DFT results

- Sr2Au3Zn5 in Ibam, orthorhombic: r²SCAN formation energy -0.48 eV per atom
- CaAg2Ga5 in Immm, orthorhombic: r²SCAN formation energy -0.18 eV per atom
- C14H15N5S in P-1, triclinic: r²SCAN+rVV10 formation energy 0.01 eV per atom
- MnFePt4Ga2 in P4/mmm, tetragonal: r²SCAN formation energy -0.58 eV per atom
- Mg2Pd3Sn3 in P63/mcm: r²SCAN formation energy -0.46 eV per atom
- EuGaSn in P63/mmc, hexagonal: r²SCAN formation energy -0.67 eV per atom
- CsAg2SnCl8 in P-1: r²SCAN+rVV10 formation energy -1.17 eV per atom
- Ba5In in P4/mmm: r²SCAN formation energy -0.21 eV per atom
- Ca2Rh2ZnSn3 in Cm, monoclinic: r²SCAN formation energy -0.64 eV per atom
- Ca4SnBiH in Cmcm, orthorhombic: r²SCAN+rVV10 formation energy -0.87 eV per atom
- Sn2P2Se6 in Pc, monoclinic: r²SCAN+rVV10 formation energy -0.30 eV per atom
- Hg4As2O7 in Pnma, orthorhombic: r²SCAN formation energy -0.90 eV per atom
- RhIr2Al8 in Immm: r²SCAN formation energy -0.69 eV per atom
- GdOsB2 in Pnma, orthorhombic: r²SCAN formation energy -0.55 eV per atom
- Sc2HfRh4Zn in R-3m: r²SCAN formation energy -0.97 eV per atom
- Y2Ag3In in Fmmm, orthorhombic: r²SCAN formation energy -0.36 eV per atom
- BaPdNp2S4 in Cmcm, orthorhombic: r²SCAN formation energy -1.98 eV per atom
- Zr4MnRu3 in P4/mmm: r²SCAN formation energy -0.53 eV per atom
- BaPtCuZn in R3m, rhombohedral: r²SCAN formation energy -0.52 eV per atom
- C22H30MgN4O12 in P-1, triclinic: r²SCAN+rVV10 formation energy -0.55 eV per atom
- Cs2SeCl6 in Fm-3m, cubic: r²SCAN+rVV10 formation energy -1.45 eV per atom
- La5MgRe3O16 in P-1, triclinic: r²SCAN formation energy -2.92 eV per atom
- Ca3Cu6Al2 in Im-3m, cubic: r²SCAN formation energy -0.19 eV per atom
- OsBr5Cl in P-1, triclinic: r²SCAN+rVV10 formation energy -0.19 eV per atom